SrCuW2O8 (P-1) | r²SCAN | conduction-band effective mass 6.80 m0
Ac₂FeInO₆ (C2/m) | r²SCAN+U | magnetic moment 0.00 μ_B/atom
C₉H₆N₂O (P-1) | r²SCAN + spin-orbit coupling | spin splitting ΔE_VB 0.00 meV | spin-splitting coefficient α_VB 0.00 eV Å | conduction band spin-splitting energy 0.00 meV | spin-splitting coefficient α_CB 0.00 eV Å
Hf₆CrSn₂ (P-62m) | r²SCAN | magnetic moment 0.00 μ_B/atom
Sc4MgZn3 (R-3m) | r²SCAN | unscreened intraband plasma energy 3.34 eV | lowest plasmon frequency 12.92 eV | solar absorptance α_s (opaque) 47 % | visible light transmittance of a 10 nm film 27 % | width of the hyperbolic region 0.00 eV | avg. Im ε_inter for λ from 800 to 2500 nm 15
Mg8PdAu2 (C2/m) | r²SCAN | occupation n_4d per Pd atom 9.7 | DOS-weighted average of E − E_F over occupied Pd 4d states -3.29 eV | occupation n_5d per Au atom 9.8 | DOS-weighted average of E − E_F over occupied Au 5d states -5.26 eV
HfCoNi₂ (P4/mmm) | r²SCAN | resistivity × MFP, worst axis 24.5 ×10⁻¹⁶ Ω m² | charge-current spin polarization P_j -12 %
FeIr₅ (P2/m) | r²SCAN | shortest Fe–Ir bond length 2.67 Å | nearest-neighbour Ir–Ir distance 2.68 Å